At the PBEsol+DMFT level, Ba2CrF6 (Cmce) shows a calculated band gap of 3.46 eV.
According to LDA, the ZrPd2O6(11-20) surface (P-31m) (10.2 Å thick film) has a calculated band gap of 0.27 eV.
According to r²SCAN, the ordered Hf0.5Ti0.5WO4(001) surface (Immm) (3.4 Å thick film) has a calculated band gap of 0.00 eV.
At the HSE12 level, the SrCuInSe3(001) surface (P2_1/m) (17.0 Å thick film) shows a calculated band gap of 1.36 eV.
At the r²SCAN level, the RaMg2S3(010) surface (Immm) (7.8 Å thick film) shows a calculated band gap of 2.32 eV.
According to HSE12+SOC, a slab cut parallel to the (010) plane of La3Au2As4 (thickness ≈ 8 Å, indices referred to the ordered cell, Bi substituted for the outermost As) has a calculated band gap of 0.00 eV.
At the SCAN+rVV10 level, the MgScGa(10-10) surface (P6_3/mmc) (16.4 Å thick film) shows a calculated band gap of 0.00 eV.
At the HSE06 level, a slab cut parallel to the (10-10) plane of La3Pt2NiSn3 (around 13 Å in thickness, indices relative to the ordered structure's axes) shows a calculated band gap of 0.00 eV.